- Cs2Sn(NH2)6 (P-3): HSE06 theoretical Eg^dir 4.25 eV